DFT results

[PET-OMat-S (machine-learned potential)] CuRh₂ in P3̄m1, No. 164, Co_Cu, 1 out of 9: substitutional energy = 0.3 eV
[N12] TiZr₄HfN₆ in P4mm, No. 99, C_N (site 6 of 6), 1 out of 24 (remark: doubtful: it includes the strain energy of another functional's geometry): substitutional energy = 1.4 eV